Simulation summary

β-Si3N4 (P63/m), P migration by the vacancy mechanism, path: the lowest for long-range travel along one line, on N's site, paired with a vacancy of N, charge +1 by PBEsol (remark: a rival form or path lies close; not checked against measurements) → migration volume (positive if pressure raises the barrier) 1.8 Å³, slope of the migration barrier with tensile biaxial strain in the (001) plane -36 meV/%, slope of the migration barrier with tensile strain under uniaxial stress along [100] (minimum over orientations) -137 meV/%, slope of the migration barrier with tensile strain under uniaxial stress along [100] (maximum over orientations) 68 meV/%
monoclinic ZrO2 (P21/c), Au migration by the interstitial mechanism, path: the lowest for long-range travel within one plane, charge +3 by HSE06 (remark: a rival form or path lies close; not checked against measurements) → migration volume (positive if pressure raises the barrier) 17.6 Å³, slope of the migration barrier with tensile biaxial strain in the (001) plane 140 meV/%, slope of the migration barrier with tensile strain under uniaxial stress along [100] -29 meV/%
alpha-Ti (P63/mmc), F diffusing interstitially, path: the lowest for long-range travel by r²SCAN (remark: the same calculation in PBEsol missed its lab check) → migration volume (positive if pressure raises the barrier) 6.2 Å³, slope of the migration barrier with tensile biaxial strain in the (001) plane -58 meV/%, slope of the migration barrier with tensile strain under uniaxial stress along [100] (minimum over orientations) -26 meV/%, slope of the migration barrier with tensile strain under uniaxial stress along [100] (maximum over orientations) -15 meV/%
Ag (Fm-3m), Si migration by the vacancy mechanism, path: the lowest for long-range travel, on Ag's site, paired with a vacancy of Ag by RPBE (remark: a rival form or path lies close; the same calculation in PBEsol missed its lab check) → migration volume (positive if pressure raises the barrier) 3.3 Å³, slope of the migration barrier with tensile biaxial strain in the (111) plane (minimum over orientations) -27 meV/%, slope of the migration barrier with tensile biaxial strain in the (111) plane (maximum over orientations) -8 meV/%, slope of the migration barrier with tensile strain under uniaxial stress along [100] (minimum over orientations) -22 meV/%, slope of the migration barrier with tensile strain under uniaxial stress along [100] (maximum over orientations) 7 meV/%
wurtzite AlN, Sn diffusing interstitially, path: the lowest for long-range travel within one plane, charge 0 by HSE06 (remark: depends on the cell's size; a rival form or path lies close; not checked against measurements) → migration volume (positive if pressure raises the barrier) 0.7 Å³, slope of the migration barrier with tensile biaxial strain in the (001) plane 233 meV/%, slope of the migration barrier with tensile strain under uniaxial stress along [100] (minimum over orientations) 54 meV/%, slope of the migration barrier with tensile strain under uniaxial stress along [100] (maximum over orientations) 97 meV/%
diamond cubic Si (Fd-3m), Ti diffusing interstitially, path: the lowest for long-range travel, charge +1 by r²SCAN (remark: this method missed its lab check) → migration volume (positive if pressure raises the barrier) 8.8 Å³, slope of the migration barrier with tensile biaxial strain in the (001) plane (minimum over orientations) -73 meV/%, slope of the migration barrier with tensile biaxial strain in the (001) plane (maximum over orientations) -65 meV/%, slope of the migration barrier with tensile strain under uniaxial stress along [110] (minimum over orientations) -75 meV/%, slope of the migration barrier with tensile strain under uniaxial stress along [110] (maximum over orientations) 6 meV/%
4H-CSi, V_Si-mediated P_Si diffusion, path: the lowest for long-range travel within one plane, charge +1 by r²SCAN (remark: a change of spin could lower the barrier; a rival form or path lies close; not checked against measurements) → migration volume (positive if pressure raises the barrier) 12.5 Å³, slope of the migration barrier with tensile biaxial strain in the (001) plane -182 meV/%, slope of the migration barrier with tensile strain under uniaxial stress along [100] (minimum over orientations) -132 meV/%, slope of the migration barrier with tensile strain under uniaxial stress along [100] (maximum over orientations) 45 meV/%
ordered Hf0.5Zr0.5O2 (Pc), Ga diffusing interstitially, an ordered alloy, path: the lowest for long-range travel along one line, charge +3 by PBEsol (remark: a rival form or path lies close; not checked against measurements) → migration volume (positive if pressure raises the barrier) -1.7 Å³, slope of the migration barrier with tensile biaxial strain in the (001) plane 35 meV/%, slope of the migration barrier with tensile strain under uniaxial stress along [100] -5 meV/%
monoclinic HfO2 (P21/c), Cu diffusing interstitially, path: the lowest for long-range travel, charge +2 by PBEsol (remark: a rival form or path lies close; not checked against measurements) → migration volume (positive if pressure raises the barrier) 5.8 Å³
hcp Ru, V_Ru-mediated Ge_Ru diffusion, path: the lowest for long-range travel by r²SCAN (remark: a rival form or path lies close; the same calculation in PBEsol missed its lab check) → migration volume (positive if pressure raises the barrier) 2.2 Å³, slope of the migration barrier with tensile biaxial strain in the (001) plane -89 meV/%, slope of the migration barrier with tensile strain under uniaxial stress along [100] (minimum over orientations) -72 meV/%, slope of the migration barrier with tensile strain under uniaxial stress along [100] (maximum over orientations) 46 meV/%
fcc Ir, V_Ir-mediated Mo_Ir diffusion, path: the lowest for long-range travel by PBEsol (remark: a rival form or path lies close; this method missed its lab check) → migration volume (positive if pressure raises the barrier) 2.9 Å³, slope of the migration barrier with tensile biaxial strain in the (111) plane (minimum over orientations) -108 meV/%, slope of the migration barrier with tensile biaxial strain in the (111) plane (maximum over orientations) -103 meV/%, slope of the migration barrier with tensile strain under uniaxial stress along [100] (minimum over orientations) -159 meV/%, slope of the migration barrier with tensile strain under uniaxial stress along [100] (maximum over orientations) 33 meV/%
β-Ga2O3 (C2/m), Cl migration by the interstitial mechanism, path: the lowest for long-range travel along one line, charge +1 by r²SCAN (remark: a rival form or path lies close; not checked against measurements) → migration volume (positive if pressure raises the barrier) -2.0 Å³, slope of the migration barrier with tensile biaxial strain in the (001) plane 9 meV/%, slope of the migration barrier with tensile strain under uniaxial stress along [100] -69 meV/%